LiSrVF6 (P-31c): theory against experiment

Lattice constant a: calculated: PBE+U 5.304 Å | expt.: 5.202 Å (LiCaAlF6 type)
Lattice constant c: calculated: PBE+U 10.55 Å | expt.: 10.39 Å (LiCaAlF6 type)